Within HSE, the (11-20) face of CdHg2ZnS4 (space group P3m1, trigonal) (10.1 Å thick layer) is found to have an electron affinity of 4.3 eV. Within r2SCAN+D3(BJ), the (11-20) face of CdGaSbTe (space group R3m, rhombohedral) (8.8 Å thick layer) is found to have an electron affinity of 3.8 eV. A sheet of BiSbSeTe2 (space group Cm) (2 layers) was studied in vdW-DF (remark: doubtful), where its electron affinity equals 4.4 eV. Within r²SCAN, the (100) surface of Rb2PdSSe (space group Imm2) (3.7 Å film) is found to have an electron affinity of 3.1 eV. Within HSE, the (100) face of GaI2 (space group C2, monoclinic) (16.5 Å thick layer) is found to have an electron affinity of 3.6 eV. The (110) surface of TlAuI6 (space group C2/m) (12.9 Å film) was studied in r²SCAN, where its electron affinity equals 5.0 eV. A Bi substitutional on Se in a sheet of Si2Se (on 1 of 16 sublattice sites) was studied in HISS (remark: doubtful), where its electron affinity equals 4.5 eV. Within optB88-vdW, a two-dimensional crystal of YHBrI (space group P6_3mc, hexagonal) (layer count 4) (remark: doubtful) is found to have an electron affinity of 2.8 eV. The neutral F vacancy in a sheet of CuF3 (calculated in a cell of 32 atoms) was studied in GGA-PBEsol (remark: doubtful), where its electron affinity equals 8.6 eV. The (010) face of K2AgAuS2 (space group C2/m, monoclinic) (12.6 Å thick layer) was studied in GGA-PBEsol, where its electron affinity equals 2.7 eV. Within r2SCAN+D3(BJ), a two-dimensional crystal of GaBNP (space group C2/m, monoclinic) (layer count 2) is found to have an electron affinity of 3.9 eV. Within r²SCAN, a thin film exposing the (110) face of Rb3Bi (approx. thickness 10 Å, K instead of the outermost Rb) is found to have an electron affinity of 2.7 eV. The (110) face of V2Cr2GaSe8 (space group Imm2, orthorhombic) (10.1 Å thick layer) was studied in HSE (remark: doubtful: this k-mesh is coarse for a metal), where its electron affinity equals 4.8 eV. A thin film exposing the (110) face of AgBSe2 (~8 Å thick, indexed on the ordered crystal's axes) was studied in HSE, where its electron affinity equals 3.5 eV. The (100) face of ScTiTaO6 (space group P4_2nm, tetragonal) (4.7 Å thick layer) was studied in r²SCAN, where its electron affinity equals 4.3 eV. A neutral I vacancy in a sheet of Mg2MnI6 (36-atom cell) was studied in HSE, where its electron affinity equals 2.8 eV.